When the Y-La pair (Y_Al–La_Al) in alpha-alumina in R3̄c, #167 (charge +2, spin 1, about C1 symmetry, nucleus: O with 3 Al at 1.87 to 2.01 Å and 1 O at 2.11 Å, with the most spin) is calculated with PBEsol on HSE06 geometries, the ¹⁷O Fermi contact term is -16.4 MHz, the ¹⁷O anisotropic hfi parameter (A∥ − a)/2 is -35.4 MHz, the nuclear quadrupole coupling constant of ¹⁷O is -6.34 MHz and the integrated spin magnetization in the atom's Voronoi volume is 0.441 electrons.

When the vacancy-S pair (V_Hf–S_O) in monoclinic hafnium oxide in P2₁/c, #14 (charge -1, spin 1/2, on the O site with 3 Hf at a mean 2.08 Å, about C1 symmetry, nucleus: O with 3 Hf at 2.03 to 2.18 Å, 5.01 Å from the atom with the most spin) is calculated with PBEsol on HSE06 geometries (remark: this charge is never the stable one), the ¹⁷O Fermi contact term is -2.41 MHz, the ¹⁷O anisotropic hfi parameter (A∥ − a)/2 is -2.02 MHz and the integrated spin magnetization in the atom's Voronoi volume is 0.013 electrons.